Calculated properties

formula & case & functional & remark & result \\
\hline
freestanding (101)-oriented nonpolar Pbcn ZrO$_2$ thin film with a thickness of 12 cation layers & clean slab, indexed to a 5.0 × 5.6 × 5.2 Å bulk cell & r2SCAN+rVV10 & not checked against measurements; the Pbcn crystal isn't quite a minimum; the film left that phase as it relaxed, and what it became depends on the search & mean cation–anion bond length in cation layer 1 (numbered from the surface, average of the two faces) 2.136 Å; mean cation–anion bond length in cation layer 2 (numbered from the surface, average of the two faces) 2.155 Å; mean cation–anion bond length in cation layer 3 (numbered from the surface, average of the two faces) 2.125 Å; mean cation–anion bond length in cation layer 4 (numbered from the surface, average of the two faces) 2.135 Å; mean cation–anion bond length in cation layer 5 (numbered from the surface, average of the two faces) 2.130 Å; mean cation–anion bond length in cation layer 6 (numbered from the surface, average of the two faces) 2.131 Å \\
slab model of the orthorhombic Pca21 HfO$_2$ (011) surface (free-standing, 8 cation layers) & slab at +1.5% equibiaxial strain, polar axis along [001], coverage of 1 OH⁻ (positive face) and 1 H⁺ (negative face) per 38 Å² & r2SCAN+rVV10 & not checked against measurements & average bond length in cation layer 1 from the positive polar surface 2.080 Å; average bond length in cation layer 2 from the positive polar surface 2.140 Å; average bond length in cation layer 3 from the positive polar surface 2.143 Å; average bond length in cation layer 4 from the positive polar surface 2.140 Å; average bond length in cation layer 5 from the positive polar surface 2.138 Å; average bond length in cation layer 6 from the positive polar surface 2.136 Å \\
I41/amd TiO$_2$ (anatase) as a freestanding (101) slab 4 cation layers thick & clean slab with optimized in-plane lattice vectors, areas as cleaved & r2SCAN+rVV10 & not checked against measurements & mean cation–anion bond length in cation layer 1 (numbered from the surface, average of the two faces) 1.913 Å; mean cation–anion bond length in cation layer 2 (numbered from the surface, average of the two faces) 1.937 Å \\
isolated slab with 12 metal-atom layers built from bulk P42/nmc Hf$_{0.5}$Zr$_{0.5}$O$_2$ in the (112) orientation & Miller indices referred to a 3.6 × 3.6 × 5.2 Å cell, alternating Hf and Zr planes, clean surface & r2SCAN+rVV10 & not checked against measurements; it may have no barrier to the lower form; only metastable & mean cation–anion bond length in cation layer 1 (numbered from the surface, average of the two faces) 2.077 Å; mean cation–anion bond length in cation layer 2 (numbered from the surface, average of the two faces) 2.100 Å; mean cation–anion bond length in cation layer 3 (numbered from the surface, average of the two faces) 2.144 Å; mean cation–anion bond length in cation layer 4 (numbered from the surface, average of the two faces) 2.134 Å; mean cation–anion bond length in cation layer 5 (numbered from the surface, average of the two faces) 2.150 Å; mean cation–anion bond length in cation layer 6 (numbered from the surface, average of the two faces) 2.147 Å \\